{"formula": "C12H12B2F4N4O", "sg": "P21, #4", "xc": "r2SCAN+rVV10 shifted to the HSE06 gap", "theoretical maximum power conversion efficiency of a 0.5 μm thick solar cell from direct absorption [%]": 1.6}
{"formula": "Ir3Sc3Ge2B", "sg": "P-62m, #189", "xc": "r2SCAN", "Ir quadrupolar coupling constant CQ (absolute value) [MHz]": 319, "highest NQR transition frequency for Ir [MHz]": 160}
{"formula": "BaGeIrO6", "sg": "P312, #149", "xc": "r2SCAN", "Ir-projected spin moment magnitude from a calculation with spin-orbit coupling [μ_B]": 1.00, "O-projected spin moment magnitude from a calculation with spin-orbit coupling [μ_B]": 0.16}
{"formula": "Bi8Te9", "sg": "R-3m, #166", "case": "free carriers (electrons)", "xc": "r2SCAN+SOC", "remark": "The undoped crystal's own electrons and holes change the coefficient by 10 μV/K or more up to 10²⁰ per cm³ at 300 K, up to 10²⁰ at 600 K and up to 10²⁰ at 900 K, and the second set's often at heavier doping and lower temperature too. Those values, of which some even have their sign reversed, hang on the overlap, and on giving electrons and holes the same relaxation time. r2SCAN can close a real gap. HSE06 gives these bands no gap", "maximum power factor divided by relaxation time at room temperature [×10¹⁰ W/(m K² s)]": 4.7}
{"formula": "Ga5IrCa", "sg": "P4/mmm, #123", "xc": "r2SCAN", "Ir quadrupolar coupling constant CQ (absolute value) [MHz]": 57.2, "highest NQR transition frequency for Ir [MHz]": 28.6}
{"formula": "Ir2MnZr", "sg": "P4/mmm, #123", "xc": "r2SCAN+SOC", "orbital moment per Mn atom (M ∥ c) [μ_B]": 0.049, "orbital moment per Ir atom (M ∥ c) [μ_B]": 0.026, "orbital magnetic moment of manganese with spins along the b axis [μ_B]": 0.045, "orbital magnetic moment of iridium with spins along the b axis [μ_B]": 0.007}
{"formula": "Yb3Ge5 on c-BN(110)", "xc": "r2SCAN", "interface energy per unit area [J/m^2]": 3.13}
{"formula": "Zn3PtIr2La3", "sg": "P-62m, #189", "xc": "r2SCAN", "Ir quadrupolar coupling constant CQ (absolute value) [MHz]": 393, "highest NQR transition frequency for Ir [MHz]": 196}
{"formula": "SnFeLa", "sg": "P4/nmm, #129", "xc": "r2SCAN+SOC", "magnetocrystalline anisotropy coefficient [MJ/m³]": 0.20, "E_MCA [meV per magnetic atom]": 0.094}
{"formula": "Cu2GaBSe4", "sg": "I-4", "xc": "r2SCAN", "hole polaron effective mass [m_0]": 0.76}
{"formula": "MoPd3Pt4", "sg": "I4/mmm", "xc": "r2SCAN", "main component Vzz of the EFG tensor at Pt [×10²¹ V/m²]": -6.37, "electric field gradient asymmetry η at the platinum nucleus": 0.18}
{"formula": "PbS(100) (Fm-3m) covered by LiO(10-10) (P63/mmc)", "xc": "r2SCAN+rVV10 with HSE06 band edges", "remark": "this method missed its lab check", "conduction-band edge of LiO above that of PbS [eV]": 3.29}
{"formula": "a-Se65Sb21Ge8Si6", "xc": "HSE06", "remark": "a learned potential made the glass", "calculated band gap excluding tail states [eV]": 2.322}
{"formula": "pyroxene LiGe2VO6", "xc": "r2SCAN+SOC", "orbital moment per V atom for M ∥ [1 0 −0.59] [μ_B]": -0.038}
{"formula": "BaNi(SO4)2", "sg": "C2/m", "case": "at 300 K", "xc": "r2SCAN+U", "4ph percentage of the scattering rate of heat-carrying modes": 9, "tunnelling contribution as a percentage of thermal conductivity": 15}
{"formula": "Ga2Au2Sr", "sg": "I4/mmm, #139", "xc": "r2SCAN", "main component Vzz of the EFG tensor at Au [×10²¹ V/m²]": 3.42, "electric field gradient asymmetry η at the gold nucleus": 0.00}
{"formula": "Ga7AuCa2", "sg": "P4mm, #99", "case": "197Au Mössbauer effect", "xc": "r2SCAN", "ΔEQ(Au) [mm/s]": -2.13, "main component Vzz of the EFG tensor at Au [×10²¹ V/m²]": -20.1, "electric field gradient asymmetry η at the gold nucleus": 0.00}
{"formula": "GaIr2Mg3", "sg": "Fd-3m, #227", "xc": "r2SCAN", "Ir quadrupolar coupling constant CQ (absolute value) [MHz]": 329, "highest NQR transition frequency for Ir [MHz]": 164}
{"formula": "Zr3Ca2O8", "sg": "C2/m, #12", "case": "point defect Nb_Zr, site 4h at 0 0.26 0.5, in the growth that favours it most", "xc": "r2SCAN with HSE06 band edges", "ΔHf (EF = E_VBM + Eg/2) [eV]": -1.18}
{"formula": "In0.25Ga0.75P0.1875Sb0.8125/In0.9375Ga0.0625P0.3125Sb0.6875 heterojunction (substrate: Al0.9375Ga0.0625Sb(001))", "xc": "HSE06+SOC", "conduction-band edge of In0.9375Ga0.0625P0.3125Sb0.6875 above that of In0.25Ga0.75P0.1875Sb0.8125 [eV]": -0.097, "calculated bandgap of In0.9375Ga0.0625P0.3125Sb0.6875 [eV]": 0.257}
{"formula": "V2FePt3", "sg": "Cmmm", "xc": "r2SCAN+SOC", "orbital magnetic moment of iron with spins along the b axis [μ_B]": 0.066, "orbital moment of Fe for a-axis magnetisation [μ_B]": 0.058}
{"formula": "In5Co2La4", "sg": "P2/m, #10", "xc": "r2SCAN", "Curie–Weiss temperature [K]": 758}
{"formula": "SnCu2S2", "sg": "Pm, #6", "xc": "r2SCAN", "root-mean-square displacement of Cu along one axis at 0 K [Å]": 0.063, "root-mean-square displacement of Sn along one axis at 0 K [Å]": 0.047, "root-mean-square displacement of S along one axis at 0 K [Å]": 0.058}
{"formula": "TbPbCsCl6", "sg": "P312, #149", "xc": "r2SCAN+rVV10", "remark": "4f levels left out", "calculated energy gap including spin-orbit interaction [eV]": 4.01, "calculated Eg^dir (with SOC) [eV]": 4.01}
{"formula": "Ga10IrLa2", "sg": "I4/mmm, #139", "xc": "r2SCAN", "main component Vzz of the EFG tensor at Ir [×10²¹ V/m²]": 5.39, "electric field gradient asymmetry η at the iridium nucleus": 0.00}
{"formula": "PtRuLa3", "sg": "Pnma, #62", "xc": "r2SCAN", "main component Vzz of the EFG tensor at Pt [×10²¹ V/m²]": -16.8, "electric field gradient asymmetry η at the platinum nucleus": 0.13}
{"formula": "Al4Pt3IrCa2", "sg": "P-4m2, #115", "xc": "r2SCAN", "Ir quadrupolar coupling constant CQ (absolute value) [MHz]": 358, "highest NQR transition frequency for Ir [MHz]": 179}
{"formula": "In3Fe2Zr3", "sg": "P-62m, #189", "xc": "r2SCAN+SOC", "orbital moment per Zr atom (M ∥ c) [μ_B]": -0.022, "orbital moment of Zr for a-axis magnetisation [μ_B]": -0.019}
{"formula": "EuI2·2H2O", "sg": "C2/c", "xc": "r2SCAN+U", "Curie–Weiss temperature [K]": -1.8}
{"formula": "IrRh5La8", "sg": "I-4, #82", "case": "193Ir Mössbauer effect", "xc": "r2SCAN", "ΔEQ(Ir) [mm/s]": -4.61, "main component Vzz of the EFG tensor at Ir [×10²¹ V/m²]": -29.9, "electric field gradient asymmetry η at the iridium nucleus": 0.00}
{"formula": "AlInSeS2", "sg": "Cmc21, #36", "xc": "r2SCAN+rVV10", "root-mean-square displacement of In along one axis at 298 K [Å]": 0.108, "root-mean-square displacement of Al along one axis at 298 K [Å]": 0.104, "root-mean-square displacement of Se along one axis at 298 K [Å]": 0.102, "root-mean-square displacement of S along one axis at 298 K [Å]": 0.105}
{"formula": "Ti0.7Y0.3O1.85–4H-SiC interface", "xc": "r2SCAN with hybrid band edges", "remark": "a learned potential made the glass; this method failed a lab check: barrier for electrons", "conduction-band edge of Ti0.7Y0.3O1.85 above that of 4H-SiC [eV]": -0.333}